Q: What does r2SCAN give for TlCuF3 in Pm-3m, cubic?
A: The density of states within about 0.2 eV of the Fermi level is 0.208 states/eV per atom, the spin polarisation near the Fermi level is -100 %, the shear modulus (Hill average) is 27.42 GPa, the Young's modulus (Hill average) is 74.69 GPa, the elastic constant C11 is 113.3 GPa and the elastic constant C12 is 78.50 GPa.

Task: estimate the PET-OMat-S (machine-learned potential) result for Mn3Au5 in P4/mmm, tetragonal.
Answer: volume 16.8 Å³/atom

Task: estimate the PET-OMat-S (machine-learned potential) result for WMo2Ru2 in I4mm.
Answer: lowest optical phonon at the zone centre (negative if imaginary) 85.56 cm⁻¹

Task: estimate the WC result for Pd2MnGa in Fm-3m, cubic (at 20 GPa).
Answer: net magnetic moment 1.01 μB/atom

Q: What does r2SCAN give for NbV2Si in Ama2, orthorhombic (+1% biaxial strain in the (100) plane)?
A: The calculated band gap is 0.00 eV.

Task: estimate the r2SCAN result for VCr2 in P21/m (on the lattice of VMo2).
Answer: mean distance to the nearest neighbour 2.550 Å and mean distance from the Cr site to its 14 nearest neighbours 2.842 Å

Q: What does optB88-vdW give for WZn6 in Fm-3m?
A: The density of states within about 0.2 eV of the Fermi level is 0.556 states/eV per atom, the shear modulus (Hill average) is 62.33 GPa, the Young's modulus (Hill average) is 158.2 GPa, the elastic constant C11 is 167.6 GPa, the elastic constant C12 is 87.15 GPa and the elastic constant C44 is 83.58 GPa.

Q: What does r2SCAN give for InGaAl3Sb5 in R3m, rhombohedral (+1.5% biaxial strain in the (0001) plane)?
A: The volume is 31.2 Å³/atom.

Task: estimate the PET-OMat-S (machine-learned potential) result for Ir3Ni2Cu in P3m1, trigonal.
Answer: elastic constant C44 71.40 GPa, Poisson's ratio (Hill average) 0.320, longitudinal speed of sound in a polycrystal 4.830 km/s, transverse speed of sound in a polycrystal 2.486 km/s and elastic Debye temperature 351.3 K

Q: What does r2SCAN give for U2Rh2Sn in P4/mbm, tetragonal (+4.5% biaxial strain in the (001) plane, other dimensions held)?
A: The net magnetic moment is 0.87 μB/atom.

Q: What does PBEsol give for Ti2SiMoC4 in P3m1, trigonal?
A: The volume is 12.1 Å³/atom.

Task: estimate the PBEsol result for V5NiGe4 in Pm.
Answer: density of states within about 0.2 eV of the Fermi level 0.753 states/eV per atom

Q: What does EAM (force field) give for CoCu7 in P2/m?
A: The volume is 11.7 Å³/atom.

Task: estimate the PBEsol result for K5AgO2Te in P4/mmm, tetragonal.
Answer: static dielectric constant 7.4

Q: What does r2SCAN give for PbN3I in P21/m, monoclinic?
A: The mean electron effective mass is 1.21 m_e.

Q: What does LDA give for Fe7Pb7F34 in C2/m, monoclinic (remark: not the ground state)?
A: The largest spin moment on one atom is 4.097 μB.

Q: What does PBEsol give for CH3GeNO in Pnma, orthorhombic?
A: The calculated band gap is 5.14 eV.

Q: What does r2SCAN give for Mg3Ni2PdGa3 in P-6, hexagonal (+2% uniaxial strain along [11-20], other dimensions held) (remark: doubtful)?
A: The energy relative to the unstrained cell is 2.897 meV/atom.

Task: estimate the GW (G₀W₀@r2SCAN) result for GaBN2 in P3m1, trigonal (+1% biaxial strain in the (0001) plane).
Answer: calculated smallest direct gap 4.996 eV

Q: What does mTASK give for CrHgTe4 in P2/m, monoclinic?
A: The net magnetic moment is 0.00 μB/atom.

Q: What does r2SCAN+rVV10 give for C6H8N3O5Re in P-1, triclinic?
A: The calculated band gap is 3.54 eV.

Task: estimate the PBEsol result for GaAl3P4 in Pmm2 (+1.5% biaxial strain in the (100) plane, other dimensions held).
Answer: energy relative to the unstrained cell 5.593 meV/atom and mean in-plane stress, positive in tension 2.938 GPa

Task: estimate the vdW-DF-C09 result for IrCu3 in C2/m, monoclinic.
Answer: density of states within about 0.2 eV of the Fermi level 0.663 states/eV per atom and mean Fermi velocity 4.002 10⁵ m/s

Q: What does MS2 give for Zn2LaSi2 in P4/mmm (remark: doubtful: it includes the strain energy of another functional's geometry)?
A: The formation energy is -0.33 eV/atom.

Q: What does r2SCAN give for Fe2Mn in Cmcm, orthorhombic (remark: without LO-TO splitting)?
A: The highest zone-center phonon frequency is 290 cm-1.

Q: What does MACE-MPA-0 (machine-learned potential) give for stillwellite-type lead borophosphate?
A: The shear modulus (Hill average) is 40.83 GPa, the Young's modulus (Hill average) is 105.9 GPa, the elastic constant C11 is 131.3 GPa, the elastic constant C12 is 58.73 GPa, the elastic constant C13 is 53.03 GPa and the elastic constant C33 is 198.4 GPa.

Q: What does HSE06+D3(BJ) give for Zr2TiPtSe8 in P2/m, monoclinic (at 1 GPa) (remark: doubtful)?
A: The calculated band gap is 0.28 eV.

Q: What does r2SCAN give for Mg3PbSe2Te2 in Fmm2, orthorhombic?
A: The calculated band gap is 1.71 eV.

Task: estimate the r2SCAN result for LaCo12B6 in R-3m, rhombohedral.
Answer: net magnetic moment 0.49 μB/atom
Measurements on it find a saturation moment per atom of 0.285 μB (4 K, at 2 T).

Task: estimate the r2SCAN result for TiVB2 in Pmc21, orthorhombic (at 15 GPa).
Answer: volume 9.3 Å³/atom

Q: What does r2SCAN give for BaInVF6 in P3m1, trigonal (spins parallel)?
A: The largest spin moment on one atom is 1.523 μB.

Q: What does r2SCAN give for LiInC in P63/mmc, hexagonal?
A: The volume is 15.2 Å³/atom.